crystal	symmetry	functional	V/N [Å³/atom]
Ag₂BaO₂	I4₁/amd	PBEsol+U	18.0